## CoSb2O3I2 [P-1]
HSE06 results
calculated least direct gap: 3.25 eV
calculated band gap with spin-orbit coupling: 2.88 eV